Calculated properties

At the DFT (PBEsol) level, a neutral C vacancy (next to 1 Ge and 3 Si) in Ge3Si2C (space group Cm) (36-atom cell) shows a density of states within about 0.4 eV of the Fermi level of 0.130 states/eV per atom. At the DFT (PBEsol) level, Hf incorporated on the Na sublattice (HfNa) (site 1 of 3) in BaKNa4 (space group No. 187) (doped with 4.17% hafnium) shows a lattice constant a of 7.121 Å, a lattice constant c of 11.82 Å, a mean distance from the doped site to its 6 nearest neighbours of 3.542 Å and a change in volume per atom of -2.824 %. According to DFT-LDA, In substituting for Si (site 1 of 3) in TiSi3C4 (space group P3m1) (1 in 12) (remark: doubtful: it includes the strain energy of another functional's geometry) has a substitution energy of 4.0 eV. At the DFT (PBEsol) level, a neutral Hf vacancy defect (VHf) in anatase hafnia (supercell of 30 atoms, under hafnium-rich conditions) shows a formation energy of 18.4 eV. At the DFT (PBE) level, a neutral Cu vacancy defect (VCu) (8-fold site) in AgBa2Cu2NaO4 (space group No. 2) (vs. pure elements, 30 atoms/cell) shows a formation energy of 1.2 eV. At the DFT (PBE) level, neutral Ru on the Nb site (RuNb) in AlNbRu2 (space group No. 123) (calculated in a cell of 32 atoms) shows a density of states within about 0.4 eV of the Fermi level of 0.397 states/eV per atom. According to DFT (PBE), the (11-20) surface of MgCd3Se2Te2 (space group P3m1) (11.3 Å film) has a mean distance to the nearest neighbour of 2.682 Å, a distance between the film's outermost nuclei of 9.852 Å and a shortest distance between two atoms of 2.508 Å. At the PBE+D3(BJ) level, the monoclinic gallium(III) sulfide(010) surface (space group No. 9) (6.6 Å thick film) (remark: doubtful: it includes the strain energy of another functional's geometry) shows a surface energy of 0.5 J/m2.